Computed values

Formula  Symmetry  System  Method  Estimated energy of the first 4f–5d absorption band of Eu²⁺ [eV]
orthorhombic CsBaF$_3$ (cesium barium fluoride)  Pnma  -  r²SCAN+U ΔSCF, scaled to measurement  3.06
trigonal Sr$_3$P$_6$O$_6$N$_8$  P$\bar{3}$  -  r²SCAN+U ΔSCF, scaled to measurement  2.82
CsCl-type potassium bromide  -  -  r²SCAN+U ΔSCF estimate, scaled to measurement  3.05
cubic potassium sodium hexafluorosilicate  F$\bar{4}$3m  site: K  r²SCAN+U ΔSCF estimate, scaled to measurement  3.99
orthorhombic BaCaSiS$_4$  Pnma  -  r²SCAN+U ΔSCF, scaled to measurement  2.74
Ba2Ca(BO3)2  C2/m  -  r²SCAN+U ΔSCF estimate, scaled to measurement  3.04
orthorhombic rubidium tetrafluoroborate  Pnma  -  r²SCAN+U ΔSCF, scaled to measurement  3.80
fluorite-type BaBr2  Fm-3m  -  r²SCAN+U ΔSCF, scaled to measurement  3.21
RbBaH3  R-3  -  r²SCAN+U ΔSCF, scaled to measurement  2.02
CsBa2Br5  P21/c  -  r²SCAN+U ΔSCF, scaled to measurement  3.08
rhombohedral potassium fluorosilicate  R$\bar{3}$m  -  r²SCAN+U ΔSCF, scaled to measurement  3.85
tetragonal KMgP (potassium magnesium phosphide)  P4/nmm  -  r²SCAN+U ΔSCF, scaled to measurement  2.58
cubic RbKSiF$_6$  F$\bar{4}$3m  -  r²SCAN+U ΔSCF, scaled to measurement  3.86
orthorhombic KSrP (potassium strontium phosphide)  Pnma  -  r²SCAN+U ΔSCF, scaled to measurement  2.20
orthorhombic rubidium tetrathiophosphate  Pnma  -  r²SCAN+U ΔSCF, scaled to measurement  2.75
SrBeF4  Pnma  -  r²SCAN+U ΔSCF, scaled to measurement  3.66